DFT results

compound  system  method  remark  number of conduction-band electrons per donor
Te-doped InP (F-43m, 3.1×10²⁰ cm⁻³, 1.56% of P sites substituted)  periodically repeated neutral impurity, at the pure host's r2SCAN+rVV10 lattice constants, SOC not included  r2SCAN  not checked against measurements  1
InGaZnO4 (R3m) with Hf on 11.1% of the Ga sites (1.4×10²¹ cm⁻³)  crystal with Ga and Zn in separate layers, periodic array of neutral dopants, at the undoped r2SCAN lattice, no spin-orbit coupling  TASK on r2SCAN geometries  not checked against measurements  1